First-principles data

## Co2 Pd1 Ti5 Zr2 (space group #127)
r²SCAN results
ε2^inter(3 eV): 20
ε2^inter(5 eV): 8.8

## Al1 Ba1 Pd2 (space group #166)
r²SCAN results
ε2^inter(3 eV): 7.3
ε2^inter(5 eV): 3.6

## Al5 Ir4 Rh1 (space group #123)
r²SCAN results
ε2^inter(0.5 eV): 22
ε2^inter(0.75 eV): 27
ε2^inter(1 eV): 27
ε2^inter(1.25 eV): 23
ε2^inter(1.5 eV): 20
ε2^inter(2 eV): 14

## Fe2 Ga1 Mo1 N1 (space group #123)
r²SCAN results
ε2^inter(0.5 eV): 44
ε2^inter(0.75 eV): 31
ε2^inter(1 eV): 29
ε2^inter(1.25 eV): 25
ε2^inter(1.5 eV): 25
ε2^inter(2 eV): 23

## Al1 Sc1 Zn17 (space group #160)
r²SCAN results
ε2^inter(3 eV): 17
ε2^inter(5 eV): 3.5

## Al3 Cu2 La2 (space group #12)
r²SCAN results
ε2^inter(0.5 eV): 76
ε2^inter(0.75 eV): 44
ε2^inter(1 eV): 34
ε2^inter(1.25 eV): 30
ε2^inter(1.5 eV): 25
ε2^inter(2 eV): 24

## Co1 Ge1 Sc1 (space group #189)
r²SCAN results
ε2^inter(0.5 eV): 18
ε2^inter(0.75 eV): 24
ε2^inter(1 eV): 21
ε2^inter(1.25 eV): 20
ε2^inter(1.5 eV): 19
ε2^inter(2 eV): 18

## Pt6 Rh1 Zn1 (space group #123)
r²SCAN results
ε2^inter(3 eV): 14
ε2^inter(5 eV): 5.0